Calculated properties

NbBi$_7$Ag$_8$F$_{32}$ in I4/mmm, No. 139 was studied in r2SCAN0, where its density equals 7.09 g/cm³ and its E$_{hull}$ (compound itself excluded from the hull) equals 80 meV/atom. Within DFT (r2SCAN), InCu$_2$BS$_4$ in I$\bar{4}$2m, No. 121 is found to have a density of 4.59 g/cm³, an E$_{hull}$ (compound itself excluded from the hull) of 20 meV/atom and an E$_{coh}$ per atom of 4.04 eV/atom. Measurements on Al4SiO8 (2:1 mullite, Pbam) find a density of 3.125 g/cm³ (298 K, X-ray diffraction). Within DFT (r2SCAN), Al4SiO8 in C2/m is found to have a density of 3.55 g/cm³, an E$_{hull}$ (compound itself excluded from the hull) of 61 meV/atom and an E$_{coh}$ per atom of 6.40 eV/atom. Measurements on TiCaO3 (Pnma) find a density of 4.1 g/cm³ (293 K). Within DFT (r2SCAN), tetragonal TiCaO$_3$ is found to have a density of 4.04 g/cm³, an E$_{hull}$ (compound itself excluded from the hull) of 19 meV/atom and an E$_{coh}$ per atom of 6.48 eV/atom. VFeTe$_2$ in P$\bar{3}$m1, No. 164 was studied in DFT (r2SCAN), where its density equals 6.68 g/cm³, its E$_{hull}$ (compound itself excluded from the hull) equals 135 meV/atom, its E$_{coh}$ per atom equals 3.74 eV/atom and its electronic DOS g(E$_F$) equals 0.11 per eV per atom. Within DFT (r2SCAN), Ni$_7$CaO$_{12}$ in Im$\bar{3}$, No. 204 is found to have a density of 5.93 g/cm³, an E$_{hull}$ (compound itself excluded from the hull) of 42 meV/atom, an E$_{coh}$ per atom of 4.69 eV/atom and an electronic DOS g(E$_F$) of 0.13 per eV per atom. Zr$_8$Ge$_7$WO$_{32}$ in I$\bar{4}$, No. 82 was studied in DFT (r2SCAN), where its density equals 6.33 g/cm³, its E$_{hull}$ (compound itself excluded from the hull) equals 39 meV/atom and its E$_{coh}$ per atom equals 6.36 eV/atom. Hf8As16H in Pm (no spin) was studied in DFT (r2SCAN), where its density equals 9.62 g/cm³, its E$_{coh}$ per atom equals 4.74 eV/atom and its electronic DOS g(E$_F$) equals 0.165 per eV per atom. Within DFT (r2SCAN), MgHfN2 in I41/amd is found to have a density of 8.59 g/cm³, an E$_{hull}$ (compound itself excluded from the hull) of -158 meV/atom and an E$_{coh}$ per atom of 6.09 eV/atom. Within DFT (r2SCAN), Cs$_{16}$SF$_{15}$ in Fm$\bar{3}$m, No. 225 is found to have a density of 5.05 g/cm³. Y3CoAl3 in C2/m was studied in DFT (r2SCAN), where its density equals 4.34 g/cm³, its E$_{hull}$ (compound itself excluded from the hull) equals 37 meV/atom, its E$_{coh}$ per atom equals 4.38 eV/atom and its electronic DOS g(E$_F$) equals 0.65 per eV per atom. Zr$_5$BBi$_3$ in P6$_3$/mcm, No. 193 was studied in DFT (r2SCAN), where its density equals 9.48 g/cm³, its E$_{hull}$ (compound itself excluded from the hull) equals -34 meV/atom, its E$_{coh}$ per atom equals 5.20 eV/atom and its electronic DOS g(E$_F$) equals 0.32 per eV per atom.